Formula & Symmetry & Method & Elastic stiffness C44 [GPa] & Elastic stiffness C55 [GPa] & Elastic stiffness C66 [GPa] & Elastic stiffness C14 [GPa] & Elastic stiffness C15 [GPa] & Elastic stiffness C16 [GPa] \\
\hline
strontium pyroborate (Sr$_2$B$_2$O$_5$) & P-1 & r2SCAN & 39.8 & 35.3 & 30.4 & -5.2 & 2.5 & -6.9 \\